DFT results

formula; space group; system; method; density of states within about 0.4 eV of the Fermi energy [states/eV per atom]
Y3Ru2In; P4/mmm; Pb substituting for In, 1 in 4; DFT-HSE06; 0.399
Mg4Ta3TiN8; R-3m; neutral N vacancy (next to 3 Mg, 2 Ta and 1 Ti), 32-atom cell; MS1; 0.266
orthorhombic Ni2Pd4Ge2Si; Amm2, No. 38; zinc at the palladium position (ZnPd) (site 1 of 3), 1/16 substitution; r²SCAN+rVV10+SOC; 0.216
MoAl5; C2/c; Ag substituting for Al (next to 10 Al and 2 Mo), 1 in 30; DFT-r2SCAN; 0.193